Simulation summary

vdW-DF-C09 predicts that trigonal In2AlGaTe4 (P3m1, trigonal) has a formation energy referenced to the P-6m2 phases of InGaTe2 and InAlTe2 of -3.611 meV/atom.